Calculated properties

[DFT (PBEsol)] BeCd₂Te₃ (space group Cc): E_f = -0.35 eV/atom
[SCAN] PtPdNi₂Si₂ (space group P4mm): E_f = -0.73 eV/atom
[PET-OMat-S (machine-learned potential)] MgZrCu (space group P4/nmm): E_f = -0.12 eV/atom
[hybrid DFT (HSE06)] Ca2La4PdPt5 (space group I4/mmm): E_f = -1.07 eV/atom
[hybrid DFT (HSE06)] silver bismuth tungstate (space group P1̄): E_f = -1.67 eV/atom
[hybrid DFT (HSE06)] SbTe₂ (space group C2/m): E_f = -0.04 eV/atom
[hybrid DFT (HSE06)] Ru₃NiAl₄ (space group Pmmm) (remark: doubtful: it includes the strain energy of another functional's geometry): E_f = -0.89 eV/atom
[BEEF-vdW] Sn₃NbGa₂N₂ (space group P3m1): E_f = 0.08 eV/atom
[DFT (r2SCAN)] InGaO3 (space group R32): E_f = -1.90 eV/atom
[MACE-MPA-0 (machine-learned potential)] TiAu₄Al (space group Cmmm): E_f = -0.39 eV/atom
[DFT (r2SCAN)] AlIn₂Se₂P₂ (space group C2/m): E_f = -0.29 eV/atom
[rev-vdW-DF2] LaCu₃Al₂ (space group P6/mmm): E_f = -0.31 eV/atom
[DFT-LDA] Fe2CoPd3 (space group P2/m): E_f = 0.04 eV/atom
[DFT (r2SCAN)] InAlSe₂ (space group C2/c) (remark: doubtful: it includes the strain energy of another functional's geometry): E_f = -0.79 eV/atom
[hybrid DFT (HSE06)] Mg₄CuZn (space group I422): E_f = -0.09 eV/atom
[r²SCAN+rVV10] TaNbSi2C4 (space group P3m1) (remark: doubtful: it includes the strain energy of another functional's geometry): E_f = 0.01 eV/atom
[DFT (PBEsol)] Cu3PSSe3 (space group Cm): E_f = -0.18 eV/atom
[DFT (r2SCAN)] SrAg₂S₂ (space group I4/mmm): E_f = -0.96 eV/atom
[DFT (PBEsol)] Na₂LiAsSe₄ (space group I4̄): E_f = -0.67 eV/atom
[DFT (PBEsol)] SnHg₄Se₂Te₃ (space group R3m): E_f = -0.14 eV/atom
[PBEsol+D3] MgCd₅Se₄Te₂ (space group P3m1): E_f = -0.55 eV/atom
[DFT-LDA] ScCuS₂ (space group P3m1) (remark: doubtful: it includes the strain energy of another functional's geometry): E_f = -1.43 eV/atom
[SevenNet-0 (machine-learned potential)] Zr₂Ag₃ (space group I4/mmm): E_f = -0.02 eV/atom
[r²SCAN+D3(BJ)] Sb₄Al₃PAs₆ (space group R3m): E_f = -0.06 eV/atom